First-principles data

- MgCdZnMoO₆ in No. 146: r2SCAN+D3(BJ)-ATM formation energy per atom -2.0 eV/atom